DFT results

Sc<sub>2</sub>AlGaW<sub>2</sub>O<sub>12</sub> (P-3) was studied in AM05 (remark: doubtful: it includes the strain energy of another functional's geometry), where its mixing energy relative to ScAlWO<sub>6</sub> and ScGaWO<sub>6</sub> in the P-31c structure equals -0.394 meV atom⁻¹.